We ran HSE06+SOC on cubic RhTiAs (F-43m) and found that its σ/τ at zero doping and T = 900 K is 0.00094 ×10¹⁸ per Ω m s.